Hf2O3Se (space group P21/c) by r²SCAN+rVV10 -> enthalpy of formation -3.21 eV per atom
FeGa2Sn (space group Cm) by r2SCAN meta-GGA -> enthalpy of formation 0.00 eV per atom
BaSrGa2Se5 (space group No. 2) by r2SCAN meta-GGA -> enthalpy of formation -1.45 eV per atom
ZnTa2N4 (space group No. 92) by r2SCAN meta-GGA -> enthalpy of formation -0.99 eV per atom
AgMo(PO4)F2 (space group No. 11) by r²SCAN+rVV10 -> enthalpy of formation -2.08 eV per atom
Ir5Bi (space group P21/m) by r2SCAN meta-GGA -> enthalpy of formation 0.03 eV per atom
Mg3Mo (space group Cmcm) by r2SCAN meta-GGA -> enthalpy of formation 0.37 eV per atom
BaW2O7 (space group No. 2) by r2SCAN meta-GGA -> enthalpy of formation -2.63 eV per atom
Ba2Sn2Te (space group No. 166) by r2SCAN meta-GGA -> enthalpy of formation -1.25 eV per atom
FeBSe3 (space group No. 9) by r²SCAN+rVV10 -> enthalpy of formation -0.20 eV per atom
AlPO4 (space group No. 82) by r²SCAN+rVV10 -> enthalpy of formation -2.87 eV per atom [experiment: AlPO4 (hexagonal, P3121): formation enthalpy -1734 kJ/mol, or -2.995 eV/atom (298.15 K)]
Ti2Si5 (space group No. 63) by r2SCAN meta-GGA -> enthalpy of formation -0.24 eV per atom
LiYZrON2 (space group No. 44) by r²SCAN+rVV10 -> enthalpy of formation -2.24 eV per atom
Mn2Ni3Si3 (space group No. 11) by r2SCAN meta-GGA -> enthalpy of formation -0.47 eV per atom
K2Ba2SCl4 (space group No. 8) by r2SCAN meta-GGA -> enthalpy of formation -2.50 eV per atom
CsTe3I (space group No. 5) by r2SCAN meta-GGA -> enthalpy of formation -0.70 eV per atom
HfTi5Cr6Ge6 (space group No. 189) by r2SCAN meta-GGA -> enthalpy of formation -0.44 eV per atom
FeIn2Se3S (space group No. 2) by r²SCAN+rVV10 -> enthalpy of formation -0.62 eV per atom
ZnMn4S5 (space group No. 119) by r2SCAN meta-GGA -> enthalpy of formation -1.09 eV per atom
BaRh4Si4 (space group I4/m) by r2SCAN meta-GGA -> enthalpy of formation -0.72 eV per atom
Rb3AuO (space group Pnma) by r2SCAN meta-GGA -> enthalpy of formation -0.77 eV per atom
NaMoSi2O6 (space group No. 2) by r2SCAN meta-GGA -> enthalpy of formation -2.60 eV per atom
Zn4CO (space group No. 164) by r2SCAN meta-GGA -> enthalpy of formation -0.19 eV per atom
MgScSbO5 (space group No. 14) by r²SCAN+rVV10 -> enthalpy of formation -2.70 eV per atom
InAlNbTe5 (space group No. 4) by r²SCAN+rVV10 -> enthalpy of formation -0.48 eV per atom
Ca4O3 (space group No. 129) by r2SCAN meta-GGA -> enthalpy of formation -2.72 eV per atom
rock-salt GeSe (space group Fm-3m) by r²SCAN+rVV10 -> enthalpy of formation -0.17 eV per atom [experiment: GeSe (Pnma): formation enthalpy -50.3 kJ/mol (298.15 K)]
Sc2Sn2O5 (space group No. 100) by r²SCAN+rVV10 -> enthalpy of formation -2.74 eV per atom
Co2Ti3V(PO4)6 (space group No. 146) by r²SCAN+U -> enthalpy of formation -2.60 eV per atom
CuSc2O4 (space group C2/c) by r2SCAN meta-GGA -> enthalpy of formation -2.93 eV per atom
Ca4Y2Mn3Al9 (space group No. 12) by r2SCAN meta-GGA -> enthalpy of formation -0.36 eV per atom
ZrSnSiO6 (space group No. 12) by r²SCAN+rVV10 -> enthalpy of formation -2.90 eV per atom